At the r2SCAN+rVV10//rev-vdW-DF2 level, SiHF on the Si-terminated C49-TiSi2(021) surface (a < c < b) (remark: the same calculation in rev-vdW-DF2 missed its lab check) shows a formation energy relative to HF(g), SiH4(g) and H2(g) of -1.87 eV.